Computed values

MgAuP (P4/nmm) | LDA | DOS within ~0.2 eV of E_F 0.123 states/eV per atom
WNbC (#164) | PBEsol | bulk modulus K 278 GPa
CsPbSb (#160) | TASK | m_e* 0.22 m_0
GeSi6C7 (I-4m2) | PBEsol (remark: doubtful) | mean electronic dielectric constant ε_∞ 7.195 | average κ_L at 300 K 206.8 W/m·K | κ_L (⊥ c, 300 K) 257.1 W/m·K | directionally averaged lattice thermal conductivity at 300 K without isotope scattering 257.4 W/m·K | mean long-wavelength refractive index 2.682
TaNb2Si6 (#21) | PBEsol | bulk modulus K 191 GPa
zinc metasilicate (ZnSiO3) (#221) | LDA | bulk modulus K 269 GPa [measured: ZnSiO3 (high-pressure P21/c clinopyroxene): bulk modulus 68 GPa (K0 of high-pressure phase)]
FeCo3 (#166) | SevenNet-l3i5 (machine-learned potential) | lowest zone-centre optic mode frequency (negative when imaginary) 107.0 cm⁻¹
Ti3Pt (Pm-3n) | PBEsol | formation energy from the elements -0.7 eV/atom
PdNiGe (#129) | r²SCAN | lattice parameter a 3.610 Å | unit cell dimension c 6.214 Å | mass density 9.752 g/cm3 | mean nearest-neighbor separation 2.391 Å [measured: a = 3.595, c = 6.272 Å (PbFCl type, X-ray diffraction), density 9.74 g/cm³ (PbFCl type, X-ray density, X-ray diffraction)]
ScMn2Si2 (#139), in the ErMn2Si2 lattice | r²SCAN | magnetic moment 1.0 μB per atom
Ti2Rh2Co3Ni (#69), uniaxial strain ∥ [001]: +1.2% | PBEsol (remark: without LO-TO splitting) | highest Γ-point phonon frequency 291 cm⁻¹
Mn5Ni (P-62m) | MACE-MPA-0 (machine-learned potential) | Hill shear modulus 66.26 GPa | E_Hill 169.4 GPa | elastic constant C11 248.3 GPa | elastic constant C12 110.0 GPa | elastic constant C13 35.87 GPa | elastic constant C33 286.4 GPa
CuPb2P3 (#44) | LDA (remark: doubtful: it includes the strain energy of another functional's geometry) | formation energy from the elements 0.2 eV/atom
ordered Cd0.25Hg0.5Mg0.25S0.25Se0.75 (#6) | r²SCAN | m_e* 0.09 m_0
WNb2Si2 (P4/mbm) | r²SCAN | V/N 15 Å³ per atom
LiBeP (R-3m) | PET-OMAD-S (machine-learned potential) | elastic constant C44 49.58 GPa | ν_VRH 0.176 | longitudinal acoustic velocity (polycrystalline average) 8.470 km s⁻¹ | transverse acoustic velocity v_T in polycrystalline form 5.309 km s⁻¹ | Θ_D (elastic) 737.9 K